DFT results

* adsorbate-free Ir(111) surface, ordered monolayer of the alkyne C10H18 (R-C≡CH → RCC* + ½ H2, R = octyl), 2-molecule cell, 4.49 molecules/nm²: optB88-vdW on rev-vdW-DF2 geometries (remark: not checked against measurements; noisy by about 0.05 eV) work function Φ of the uncoated substrate 5.77 eV
* adsorbate-free Al(111) surface, ordered monolayer of the phosphonic acid C11H26NO3P (R-PO(OH)2 → RPO3H* + ½ H2, R = 11-aminoundecyl), 1-molecule cell, 3.63 molecules/nm²: optB88-vdW on rev-vdW-DF2 geometries (remark: not checked against measurements; noisy by about 0.05 eV) work function Φ of the uncoated substrate 4.23 eV
* adsorbate-free Pt(111) surface, ordered monolayer of the amine C6H7N (R-NH2 → RNH2*, R = phenyl), 2-molecule cell, 4.28 molecules/nm²: rev-vdW-DF2 (remark: not checked against measurements) work function Φ of the uncoated substrate 5.99 eV